Simulation summary

When a (010) slab of Sc3RhGaAl2Sn2 (about 12 Å thick ({10-10} on the underlying hexagonal axes), with Zr for the outermost Sc) is calculated with BEEF-vdW, the workfunction is 3.9 eV.